Calculated properties

When rock salt TiC ([111] axis strained uniaxially by +2%) is calculated with PET-MAD-S 1.6 (machine-learned potential), the softest optical mode frequency at q = 0 (negative if unstable) is 455.1 1/cm.

When TiNbNi2Zn2 in P-3m1 (+2% uniaxial strain along [1-100], other dimensions held) is calculated with PET-OMat-S (machine-learned potential), the softest optical mode frequency at q = 0 (negative if unstable) is 90.88 1/cm.

We ran PET-OMat-S (machine-learned potential) on tetragonal Ga5FeLa in P4/mmm, no. 123 (remark: not the ground state) and found that its softest optical mode frequency at q = 0 (negative if unstable) is 53.33 1/cm.

We ran PET-MAD-S 1.6 (machine-learned potential) on Sr2SbSnBi in P21/m and found that its softest optical mode frequency at q = 0 (negative if unstable) is 36.02 1/cm.

We ran HISS on orthorhombic CoIrRuNb in Pmmm, no. 47 (under 3 GPa) and found that its softest optical mode frequency at q = 0 (negative if unstable) is 164.3 1/cm.

We ran PBEsol on triclinic RbAsCl3F in P1, no. 1 and found that its softest optical mode frequency at q = 0 (negative if unstable) is 44.37 1/cm, its orientationally averaged electronic relative permittivity ε_r,∞ is 2.751 and its direction-averaged n(0) is 1.659.

We ran PBEsol on rhombohedral Al3Ga3InSb7 in R3m, no. 160 and found that its softest optical mode frequency at q = 0 (negative if unstable) is 24.58 1/cm and its lattice thermal conductivity κ_L along c at 300 K is 8.646 W/m-K.

We ran PBEsol on rhombohedral In4PBiSb2 in R3m, no. 160 and found that its softest optical mode frequency at q = 0 (negative if unstable) is 22.72 1/cm.

We ran HSE06 on rhombohedral Zn3Hg2Mg2Te7 in R3m, no. 160 and found that its softest optical mode frequency at q = 0 (negative if unstable) is 15.90 1/cm.

When B20 NiSi in P213 (-3% biaxial strain in the (001) plane, other dimensions held) is calculated with r²SCAN, the softest optical mode frequency at q = 0 (negative if unstable) is 114.5 1/cm.

When ZrSiC2 in R3m is calculated with PBEsol, the softest optical mode frequency at q = 0 (negative if unstable) is -36.95 1/cm.

We ran SOGGA on lithium niobite (NbLiO2) ((10-10) in-plane biaxial strain of +2%, no out-of-plane cell relaxation) and found that its softest optical mode frequency at q = 0 (negative if unstable) is 60.24 1/cm, its orientationally averaged electronic relative permittivity ε_r,∞ is 8.546 and its direction-averaged n(0) is 2.923.

When tetragonal Pt2Si in I4/mmm, no. 139 (-2.4% (100) biaxial strain) is calculated with HSE12, the softest optical mode frequency at q = 0 (negative if unstable) is 161.7 1/cm.

We ran PBEsol on InAl2N3 in Cc (on the lattice of GaAl2N3) and found that its softest optical mode frequency at q = 0 (negative if unstable) is 109.8 1/cm, its orientationally averaged electronic relative permittivity ε_r,∞ is 5.316 and its direction-averaged n(0) is 2.306.

We ran PBEsol on L12 Co3Ti in Pm-3m, no. 221 (-0.75% (001) biaxial strain) (remark: doubtful: the cells may be in different spin or electronic states, so their differences needn't come from the stated change) and found that its softest optical mode frequency at q = 0 (negative if unstable) is 205.8 1/cm.

We ran CHGNet 0.3.0 (machine-learned potential) on rhombohedral SnPbSSe in R3m, no. 160 ([1-100] axis strained uniaxially by +1.6%) and found that its softest optical mode frequency at q = 0 (negative if unstable) is 13.68 1/cm.

When tetragonal ScLi2BO4 in I-4, no. 82 is calculated with SevenNet-0 (machine-learned potential), the softest optical mode frequency at q = 0 (negative if unstable) is 172.7 1/cm.

We ran SevenNet-0 (machine-learned potential) on Ca3As2P in P-62m (+1.5% uniaxial strain along [0001]) and found that its softest optical mode frequency at q = 0 (negative if unstable) is 71.42 1/cm.

We ran PBEsol on hexagonal CdCsCl3 in P63/mmc, no. 194 (fixed FrCdCl3 cell) and found that its softest optical mode frequency at q = 0 (negative if unstable) is 12.97 1/cm, its orientationally averaged electronic relative permittivity ε_r,∞ is 3.037, its direction-averaged n(0) is 1.743 and its birefringence (n_e − n_o) is 0.065.

We ran PBEsol on orthorhombic CuSrO2 (under 2.5 GPa) and found that its softest optical mode frequency at q = 0 (negative if unstable) is 79.15 1/cm.

When hexagonal InZnTi4N2 in P-6m2, no. 187 ([1-100] axis strained uniaxially by -2%) is calculated with r²SCAN, the softest optical mode frequency at q = 0 (negative if unstable) is 78.34 1/cm.

When chalcopyrite GaCuTe2 in I-42d, no. 122 (uniaxially strained by +3% along [110], zero transverse strain) is calculated with PBEsol, the softest optical mode frequency at q = 0 (negative if unstable) is 57.82 1/cm.

When tetragonal AuPdZr2 in P4/mmm, no. 123 is calculated with EAM (force field), the softest optical mode frequency at q = 0 (negative if unstable) is 77.76 1/cm.

When trigonal Cu2Cd2Ca3As4 in P-3m1, no. 164 is calculated with HSE06, the softest optical mode frequency at q = 0 (negative if unstable) is 50.22 1/cm.

We ran r²SCAN on BaCu2SiSe2Te2 in C2 and found that its softest optical mode frequency at q = 0 (negative if unstable) is 36.55 1/cm.

We ran rigid-ion Morse (force field) on monoclinic SnTi2CaSrO8 in Cm, no. 8 and found that its softest optical mode frequency at q = 0 (negative if unstable) is 85.16 1/cm.

We ran MACE-MPA-0 (machine-learned potential) on orthorhombic AlCuNi in Imma, no. 74 and found that its softest optical mode frequency at q = 0 (negative if unstable) is -102.3 1/cm.

We ran r²SCAN on rhombohedral CaAg2GeCl6 in R3, no. 146 and found that its softest optical mode frequency at q = 0 (negative if unstable) is 32.67 1/cm, its orientationally averaged electronic relative permittivity ε_r,∞ is 3.793, its direction-averaged n(0) is 1.948 and its birefringence (n_e − n_o) is -0.029.

When trigonal ReNbSSe3 in P3m1, no. 156 is calculated with r²SCAN+D3(BJ), the softest optical mode frequency at q = 0 (negative if unstable) is 26.76 1/cm.

We ran PBEsol on CdB2PbO6 in R-3 and found that its softest optical mode frequency at q = 0 (negative if unstable) is 113.5 1/cm, its orientationally averaged electronic relative permittivity ε_r,∞ is 4.602, its direction-averaged n(0) is 2.145 and its birefringence (n_e − n_o) is -0.283.

When tetragonal SnHgCuAgTe4 in I-4, no. 82 is calculated with LDA, the softest optical mode frequency at q = 0 (negative if unstable) is 31.14 1/cm.

We ran PET-MAD-S 1.6 (machine-learned potential) on monoclinic ZnNiNa2O4 in P2/m, no. 10 (uniaxially strained by +2.4% along [100], zero transverse strain) and found that its softest optical mode frequency at q = 0 (negative if unstable) is 124.1 1/cm.